Calculations on the gas-phase reaction TeH(OtBu) → Te + tBuOH with r2SCAN-D4//PBE0-D3(BJ) (remark: not checked against measurements; the products need a change of spin) yield a H$_{TS}$ − H$_{reactants}$ at 298 K, single step of 146.1 kJ mol⁻¹.
Calculations on the gas-phase reaction MoOCl4 + Si(OH)(OSiH3)3 → Mo(OSi(OSiH3)3)(OH)Cl4 (second reactant: a molecular model of a lone silanol; surface modeled: silica) with PBE0-D3(BJ)//ωB97X-D3(BJ) (ωB97X-V for some structures) (remark: not checked against measurements) yield a singlet TS enthalpy relative to isolated reactants (T = 298 K) of 78.0 kJ mol⁻¹.
Calculations on the gas-phase reaction Hf(tBu)Cl3 → HfHCl3 + Me2C=CH2 with PBE0-D3(BJ) (remark: not checked against measurements) yield a H$_{TS}$ − H$_{reactants}$ at 298 K, single step of 127.7 kJ mol⁻¹ and an entropy change from reactants to transition state at 298 K and 1 bar, one step of -3 J/(mol K).
With CCSD(T)//PBE0-D3(BJ), we obtain for the gas-phase reaction AsH2(nPr) → AsH3 + propene (remark: not checked against measurements) a H$_{TS}$ − H$_{reactants}$ at 298 K, single step of 257.6 kJ mol⁻¹.
With r2SCAN-D4//ωB97X-D3(BJ), we obtain for the gas-phase reaction HCl + cyclo[NHSiH2NHSiH2] → NH2SiH2NHSiH2Cl (second reactant: a molecular model of a silazane ring of two Si; surface modeled: silicon nitride) (remark: not checked against measurements; a structure keeps a stray imaginary mode) a singlet TS enthalpy relative to isolated reactants (T = 298 K) of 14.3 kJ mol⁻¹.
Calculations on the gas-phase reaction Pb(NEt2)2 → Pb(NHEt)(NEt2) + C2H4 with ωB97M-V//PBE0-D3(BJ) (remark: not checked against measurements) yield a H$_{TS}$ − H$_{reactants}$ at 298 K, single step of 238.7 kJ mol⁻¹, a Δ‡G (one step, 298 K, 1 bar) of 241 kJ mol⁻¹, a Δ‡G (one step, 500 K, 1 bar) of 241 kJ mol⁻¹ and a Δ‡G (one step, 700 K, 1 bar) of 241 kJ mol⁻¹.
With r2SCAN-D4//PBE0-D3(BJ), we obtain for the gas-phase reaction Sn(OEt)4 + H2S → Sn(OEt)3(SH) + EtOH (remark: not checked against measurements; the barrier from the reactants' complex may be much higher) a ΔH‡ (298 K), one step, relative to separated reactants of -15.9 kJ mol⁻¹.
With r2SCAN-D4//PBE0-D3(BJ), we obtain for the gas-phase reaction TaBr5 + H2O → TaBr4(OH) + HBr (remark: not checked against measurements; the barrier from the reactants' complex may be much higher) a ΔH‡ (298 K), one step, relative to separated reactants of 0.5 kJ mol⁻¹.
With ωB97M-V//PBE0-D3(BJ), we obtain for the gas-phase reaction Sn(tBu)Cl3 → SnHCl3 + Me2C=CH2 (remark: not checked against measurements) a H$_{TS}$ − H$_{reactants}$ at 298 K, single step of 317.2 kJ mol⁻¹, a Δ‡G (one step, 298 K, 1 bar) of 317 kJ mol⁻¹, a Δ‡G (one step, 500 K, 1 bar) of 317 kJ mol⁻¹ and a Δ‡G (one step, 700 K, 1 bar) of 316 kJ mol⁻¹.
Calculations on the gas-phase reaction SbH2(NEtMe) → SbH3 + MeN=CHMe with ωB97M(2)//PBE0-D3(BJ) (remark: not checked against measurements) yield a H$_{TS}$ − H$_{reactants}$ at 298 K, single step of 266.2 kJ mol⁻¹.
Calculations on the gas-phase reaction HF + Si(OH)3(Si(OH)3) → SiH(OH)3 + SiF(OH)3 (second reactant: a molecular model of an oxygen vacancy, which is an Si-Si bond; surface modeled: silica) with ωB97M-V//ωB97X-D3(BJ) (remark: not checked against measurements) yield a singlet TS enthalpy relative to isolated reactants (T = 298 K) of 98.9 kJ mol⁻¹.
With r2SCAN-D4//PBE0-D3(BJ), we obtain for the gas-phase reaction Ti(CH3CH(CH3)O)4 → Ti(CH3CH(CH3)O)3(CH3) + CH3CHO (remark: the same calculation in ωB97M-V missed its lab check on main-group barriers) a transition-state enthalpy relative to reactants at 298 K, one step of 220.4 kJ mol⁻¹.
Calculations on the gas-phase reaction PH2F → PH + HF with PBE0-D3(BJ) (remark: not checked against measurements; the products need a change of spin) yield a H$_{TS}$ − H$_{reactants}$ at 298 K, single step of 304.3 kJ mol⁻¹ and an entropy change from reactants to transition state at 298 K and 1 bar, one step of 12 J/(mol K).
With ωB97M-V//PBE0-D3(BJ), we obtain for the gas-phase reaction PH2(iPr) → PH3 + propene (remark: not checked against measurements) a H$_{TS}$ − H$_{reactants}$ at 298 K, single step of 293.2 kJ mol⁻¹, a Δ‡G (one step, 298 K, 1 bar) of 292 kJ mol⁻¹, a Δ‡G (one step, 500 K, 1 bar) of 292 kJ mol⁻¹ and a Δ‡G (one step, 700 K, 1 bar) of 291 kJ mol⁻¹.
With PBE0-D3(BJ), we obtain for the gas-phase reaction SiH3(NMe2) + HF → SiH3F + HNMe2 (remark: not checked against measurements; the barrier from the reactants' complex may be much higher) a ΔH‡ (298 K), one step, relative to separated reactants of 0.0 kJ mol⁻¹ and a S(TS) − ΣS(separated reactants) at 298 K and 1 bar, one step of -155 J/(mol K).
With PW6B95-D3(BJ)//ωB97X-D3(BJ), we obtain for the gas-phase reaction HfCp2Cl2 + cyclo[NHSiH2NHSiH2] → Hf(NHSiH2NHSiH2Cl)Cp2Cl (second reactant: a molecular model of a silazane ring of two Si; surface modeled: silicon nitride) (remark: not checked against measurements; a structure keeps a stray imaginary mode) a singlet TS enthalpy relative to isolated reactants (T = 298 K) of 3.0 kJ mol⁻¹.
Calculations on the gas-phase reaction SnH3(OtBu) → SnH2 + tBuOH with ωB97M(2)//PBE0-D3(BJ) (remark: not checked against measurements) yield a H$_{TS}$ − H$_{reactants}$ at 298 K, single step of 196.8 kJ mol⁻¹.
Calculations on the gas-phase reaction Ni(CH$_{2}$CHCH$_{2}$)$_{2}$ + HCOOH → Ni(CH$_{2}$CHCH$_{2}$)(HCOO) + CH$_{3}$CHCH$_{2}$ with PBE0-D3(BJ)//ωB97X-D3(BJ) (remark: the same calculation in ωB97M-V missed its lab check on activation energies) yield a singlet TS enthalpy relative to isolated reactants (T = 298 K) of 26.2 kJ mol⁻¹.
With PW6B95-D3(BJ)//ωB97X-D3(BJ), we obtain for the gas-phase reaction Si(CH3)3(N(CH3)2) + Si(OH)(CH3)(OSiH3)2 → Si(CH3)(OSiH3)2(OSi(CH3)3) + HN(CH3)2 (second reactant: a molecular model of a silanol beside a methyl; surface modeled: a low-k organosilicate) (remark: not checked against measurements; part of the path wasn't followed, so the barrier may be higher) a singlet TS enthalpy relative to isolated reactants (T = 298 K) of 23.7 kJ mol⁻¹.
Calculations on the gas-phase reaction SiCl3(CH2CH2CH3) + SiH3NHSiH3 → SiCl2(N(SiH3)2)(CH2CH2CH3) + HCl (second reactant: a molecular model of an imide bridge; surface modeled: silicon nitride) with PBE0-D3(BJ)//ωB97X-D3(BJ) (remark: not checked against measurements; part of the path wasn't followed, so the barrier may be higher) yield a singlet TS enthalpy relative to isolated reactants (T = 298 K) of 62.5 kJ mol⁻¹.
Calculations on the gas-phase reaction CH3CH2SH + Si(OH)3(Si(OH)3) → SiH(OH)3 + Si(OH)3(SCH2CH3) (second reactant: a molecular model of an oxygen vacancy, which is an Si-Si bond; surface modeled: silica) with ωB97M-V//ωB97X-D3(BJ) (remark: not checked against measurements) yield a singlet TS enthalpy relative to isolated reactants (T = 298 K) of 162.6 kJ mol⁻¹.
Calculations on the gas-phase reaction Al(N(CH3)2)(C2H5)2 → AlH(C2H5)2 + CH3NCH2 with PBE0-D3(BJ) (remark: the same calculation in ωB97M-V missed its lab check on main-group barriers; the saddle lies below the separated products) yield a transition-state enthalpy relative to reactants at 298 K, one step of 153.6 kJ mol⁻¹ and an Eyring activation entropy at 298 K and 1 bar (single step) of -11 J/(mol K).
Calculations on the gas-phase reaction MoOF4 + Si(OH)(CH3)(OSiH3)2 → MoO(OSi(CH3)(OSiH3)2)F3 + HF (second reactant: a molecular model of a silanol beside a methyl; surface modeled: a low-k organosilicate) with PBE0-D3(BJ)//ωB97X-D3(BJ) (ωB97X-V for some structures) (remark: not checked against measurements) yield a singlet TS enthalpy relative to isolated reactants (T = 298 K) of -2.1 kJ mol⁻¹.
With RPBE//PBE0-D3(BJ), we obtain for the gas-phase reaction AlH(CH3)F → Al(CH2)F + H2 (remark: the same calculation in ωB97M-V missed its lab check on main-group barriers) a transition-state enthalpy relative to reactants at 298 K, one step of 283.6 kJ mol⁻¹.